| Crystal | Space group | Case | Theory | Result |
|---|---|---|---|---|
| barium divanadate (Ba₂V₂O₇) | P-1 | molybdenum replacing vanadium (5-fold site), 1/8 substitution | TM | calculated largest gap near EF 2.563 eV; calculated E_gap (HOMO-LUMO) 0.452 eV |
| Mg-Au-Al compound MgAu₈Al₂ | C2/m | (001) surface, film 12.4 angstroms in thickness | DFT (PBEsol) | surface energy γ 1.2 J/m^2 |
| Ti-V compound TiV₅ | C2/m | hafnium replacing titanium, 1/4 substitution | DFT (r2SCAN) | substitutional energy 0.4 eV |
| Hf2TaSe4Te2 | P3m1 | neutral Ta vacancy, 36-atom cell | DFT (r2SCAN) | DOS near EF (about ±0.4 eV) 0.243 states/eV per atom |